crystal	symmetry	functional	result
LiAgIn2Se4	Aem2, orthorhombic	SevenNet-0 (machine-learned potential)	v_t (polycrystal) 1.380 km s⁻¹; elastic-constant Debye temperature T_D 152.1 K
Ti4TaCrGe4	P3m1	LDA	magnetization M 0.21 μB/atom